Calculated properties

a (110)-oriented SnHg₃Se₄ surface in Pmn2₁ (11.4-Å-thick slab) was studied in DFT-HSE06, where its theoretical smallest direct gap equals 1.487 eV.